clean (110) surface of tungsten, tetrakis(dimethylamido)hafnium adsorbed on a full inhibitor layer of pinacolborane (bound by HBpin → BC6H12O2* + ½ H2; 2.7 per nm²), 1.48 nm² cell by r2SCAN+rVV10 (remark: not checked against measurements) => molecular E_ads, negative for exothermic adsorption -0.77 eV
amorphous HfO2 with 6.7 OH per nm², tetrakis(dimethylamido)hafnium adsorbed on a full inhibitor layer of 1-octanethiol (bound by OctSH + OH* → C8H17S* + H2O; 4.2 per nm²), less one molecule per cell,, 1.19 nm² cell by ωB97M-V//r2SCAN+rVV10 (remark: not checked against measurements; one patch of a glass that a learned potential made) => molecular E_ads, negative for exothermic adsorption -0.81 eV
TiN(111), with a full layer of O in the places of the next N, and H on one O in three, carrying the product of O-H* + Mo(NMe2)4 → O-Mo(NMe2)3* + HNMe2, H2 adsorbed, 0.93 nm² cell by RPBE//r2SCAN+rVV10 (remark: not checked against measurements; the precursor's own reaction is doubtful) => molecular E_ads, negative for exothermic adsorption 0.03 eV
methylated a-SiO2 representing SiOCH, with surface densities of 2.8 nm⁻² for Si-CH3 and 1.4 nm⁻² for OH, bis(N,N'-diisopropylacetamidinato)manganese adsorbed, 1.45 nm² cell by rev-vdW-DF2//r2SCAN+rVV10 (remark: not checked against measurements; one patch of a glass that a learned potential made; the slab may have a lower form) => molecular E_ads, negative for exothermic adsorption -1.04 eV
clean (111) surface of copper, Si(NCO)4 adsorbed on a full inhibitor layer of aniline (bound by aniline → C6H6N* + ½ H2; 5.4 per nm²), 1.48 nm² cell by r2SCAN+rVV10 (remark: not checked against measurements) => molecular E_ads, negative for exothermic adsorption -0.45 eV